{"formula": "PtMgSrGe₂", "sg": "I-4m2, tetragonal", "xc": "PET-OMat-S (machine-learned potential)", "elastic constant C44 [GPa]": 46.79, "Poisson's ratio (Hill average)": 0.259, "longitudinal speed of sound in a polycrystal [km/s]": 4.127, "transverse speed of sound in a polycrystal [km/s]": 2.355, "elastic Debye temperature [K]": 282.6}
{"formula": "NaSnIrH6", "sg": "P3m1", "xc": "PBEsol", "static dielectric constant": 44.3}
{"formula": "Ir₂MoMg", "sg": "P4/mmm, tetragonal", "xc": "r2SCAN", "volume [Å³/atom]": 14.9}
{"formula": "Ti₃VC₂Sn₂", "sg": "P3m1, trigonal", "xc": "PET-OMAD-S (machine-learned potential)", "bulk modulus [GPa]": 138}
{"formula": "Pb₃BeSTe₃", "sg": "R3m, rhombohedral", "xc": "r2SCAN", "remark": "without LO-TO splitting", "highest zone-center phonon [cm-1]": 563}
{"formula": "V2Au", "sg": "C2/m", "case": "-1.6% uniaxial strain along [001]", "xc": "PBEsol", "lowest optical phonon at the zone centre (negative if imaginary) [cm⁻¹]": 100.8}
{"formula": "AgHSe", "sg": "Aem2, orthorhombic", "xc": "PET-OMat-S+D3(BJ) (machine-learned potential)", "volume [Å³/atom]": 19.6}
{"formula": "ordered MgSiP₁.₅Sb₀.₅", "sg": "C2, monoclinic", "case": "keeping the Mg₂Si₂P₃As lattice", "xc": "DD-r2SCANH", "theoretical band gap [eV]": 1.61}